## adlayer of AlF on the Al-terminated (100) surface of NiAl, lateral cell area: 1.0 nm²
RPBE//rev-vdW-DF2 results
remark: not checked against measurements; lies above a mixture of thinner and denser layers in rev-vdW-DF2
coverage-averaged adsorption energy at 6.0/nm², per adsorbate, negative when stable: -1.92 eV

## adlayer of cod on Al/Cu-terminated η2-CuAl(001) (axes b < c < a), 1.48 nm² cell, cod: 1,5-cyclooctadiene
rev-vdW-DF2 results
remark: not checked against measurements; at best metastable in rev-vdW-DF2; a forced packing, past saturation
coverage-averaged adsorption energy at 4.7/nm², per adsorbate, negative when stable: 1.13 eV

## an adlayer of vtms on Al/Cu-terminated θ-CuAl2(101), 1.41 nm² cell, vtms: vinyltrimethylsilane, SiC5H12
rev-vdW-DF2 results
remark: not checked against measurements
coverage-averaged adsorption energy at 0.7/nm², per adsorbate, negative when stable: -0.89 eV
coverage-averaged adsorption energy at 1.4/nm², per adsorbate, negative when stable: -0.86 eV
coverage-averaged adsorption energy at 2.1/nm², per adsorbate, negative when stable: -0.89 eV
coverage-averaged adsorption energy at 2.8/nm², per adsorbate, negative when stable: -0.86 eV

## NO overlayer on Ir(100), lateral cell area: 1.19 nm²
RPBE//rev-vdW-DF2 results
coverage-averaged adsorption energy at 11.8/nm², per adsorbate, negative when stable: -1.68 eV
coverage-averaged adsorption energy at 13.4/nm², per adsorbate, negative when stable: -1.51 eV